Computed values

According to PBEsol+D3(BJ), Sn3Pb5 in P-43m (remark: doubtful: it includes the strain energy of another functional's geometry) has a ΔE_mix vs. Fd-3m Sn and Fd-3m Pb of 24.28 meV atom⁻¹.